Calculated properties

compound	system	method	result
transition state of the gas-phase protolysis Ti(CH3)2Cp2 + HCOOH → Ti(HCOO)(CH3)Cp2 + CH4	singlet reaction channel	ωB97X-D3(BJ)	H···C separation in the nascent bond 1.32 Å; MBO(H···C) for the bond being formed 0.51
the transition state of the gas-phase protolysis AlH(CH3)2 + PH3 → AlH(CH3)(PH2) + CH4	singlet path	ωB97X-D3(BJ)	H···C separation in the nascent bond 1.53 Å; MBO(H···C) for the bond being formed 0.29
first-order saddle point on the gas-phase protolysis pathway from Co(CH<sub>2</sub>CHCH<sub>2</sub>)(CO)<sub>3</sub> + H<sub>2</sub>O<sub>2</sub> to Co(OOH)(CO)<sub>3</sub> + CH<sub>3</sub>CHCH<sub>2</sub>	singlet reaction channel	ωB97X-D3(BJ)	H···C separation in the nascent bond 1.43 Å; MBO(H···C) for the bond being formed 0.48
the transition state of the gas-phase protolysis Al(CH3CH(CH3)O)(CH3)(NH2) + NH3 → Al(CH3CH(CH3)O)(NH2)2 + CH4	singlet path	ωB97X-D3(BJ)	H···C separation in the nascent bond 1.43 Å; MBO(H···C) for the bond being formed 0.43
Al(C<sub>2</sub>H<sub>5</sub>)(NH<sub>2</sub>)<sub>2</sub>···NH<sub>3</sub> precursor complex on the gas-phase protolysis pathway to Al(NH<sub>2</sub>)<sub>3</sub> + C<sub>2</sub>H<sub>6</sub>	in the singlet electronic state	ωB97X-D3(BJ)	separation of the hydrogen and carbon atoms between which the reaction forms a bond 3.08 Å; MBO of the H–C bond that forms in the reaction 0.00
reactant complex of the gas-phase protolysis Rh(CH2CHCH2)3 + CH3C(O)OH → Rh(CH2CHCH2)2(CH3C(O)O) + CH3CHCH2	in the singlet electronic state	ωB97X-D3(BJ)	separation of the hydrogen and carbon atoms between which the reaction forms a bond 2.42 Å; MBO of the H–C bond that forms in the reaction 0.03
transition state of the gas-phase protolysis Pt(CH3)3Cp + N2H4 → Pt(NH2NH)(CH3)2Cp + CH4	singlet reaction channel	ωB97X-D3(BJ)	H···C separation in the nascent bond 1.40 Å; MBO(H···C) for the bond being formed 0.49
transition state of the gas-phase protolysis TaCp(CO)4 + HCl → TaCl(CO)4 + CpH	singlet reaction channel	ωB97X-D3(BJ)	H···C separation in the nascent bond 1.22 Å; MBO(H···C) for the bond being formed 0.63
the transition state of the gas-phase protolysis Ga(CH3)3 + PH3 → Ga(CH3)2(PH2) + CH4	singlet path	ωB97X-D3(BJ)	H···C separation in the nascent bond 1.53 Å; MBO(H···C) for the bond being formed 0.30
first-order saddle point on the gas-phase protolysis pathway from Si(CH<sub>3</sub>)<sub>2</sub>(OCH<sub>3</sub>)<sub>2</sub> + CH<sub>3</sub>OH to Si(CH<sub>3</sub>)(OCH<sub>3</sub>)<sub>3</sub> + CH<sub>4</sub>	singlet reaction channel	ωB97X-D3(BJ)	H···C separation in the nascent bond 1.50 Å; MBO(H···C) for the bond being formed 0.34
the transition state of the gas-phase protolysis SiI3CH3 + HI → SiI4 + CH4	singlet path	ωB97X-D3(BJ)	H···C separation in the nascent bond 1.25 Å; MBO(H···C) for the bond being formed 0.47
Al(C<sub>2</sub>H<sub>5</sub>)<sub>3</sub>···PH<sub>3</sub> precursor complex on the gas-phase protolysis pathway to Al(C<sub>2</sub>H<sub>5</sub>)<sub>2</sub>(PH<sub>2</sub>) + C<sub>2</sub>H<sub>6</sub>	in the singlet electronic state	ωB97X-D3(BJ)	separation of the hydrogen and carbon atoms between which the reaction forms a bond 3.68 Å; MBO of the H–C bond that forms in the reaction 0.00
first-order saddle point on the gas-phase protolysis pathway from Ga(C<sub>2</sub>H<sub>5</sub>)(OH)<sub>2</sub> + H<sub>2</sub>O to Ga(OH)<sub>3</sub> + C<sub>2</sub>H<sub>6</sub>	singlet reaction channel	ωB97X-D3(BJ)	H···C separation in the nascent bond 1.44 Å; MBO(H···C) for the bond being formed 0.40
first-order saddle point on the gas-phase protolysis pathway from SiI(CH<sub>3</sub>)<sub>3</sub> + HI to SiI<sub>2</sub>(CH<sub>3</sub>)<sub>2</sub> + CH<sub>4</sub>	singlet reaction channel	ωB97X-D3(BJ)	H···C separation in the nascent bond 1.22 Å; MBO(H···C) for the bond being formed 0.52
Ga(CH<sub>3</sub>)<sub>2</sub>F···HF precursor complex on the gas-phase protolysis pathway to Ga(CH<sub>3</sub>)F<sub>2</sub> + CH<sub>4</sub>	in the singlet electronic state	ωB97X-D3(BJ)	separation of the hydrogen and carbon atoms between which the reaction forms a bond 3.36 Å; MBO of the H–C bond that forms in the reaction 0.00
first-order saddle point on the gas-phase protolysis pathway from Sn(CH<sub>3</sub>)<sub>2</sub>(NH<sub>2</sub>)<sub>2</sub> + NH<sub>3</sub> to Sn(CH<sub>3</sub>)(NH<sub>2</sub>)<sub>3</sub> + CH<sub>4</sub>	singlet reaction channel	ωB97X-D3(BJ)	H···C separation in the nascent bond 1.53 Å; MBO(H···C) for the bond being formed 0.45